Calculated properties

| Formula | Space group | Case | Theory | E_surf [J/m2] |
|---|---|---|---|---|
| Mg5Cd2Ga | I4/mcm | (112) surface | DFT (r2SCAN) | 0.67 |